Computed values

## ordered Ti3In0.5Al0.5 [P-6m2]
r2SCAN results
wavelength of the reflectance dip: 720 nm
reflectivity at the dip wavelength: 50 %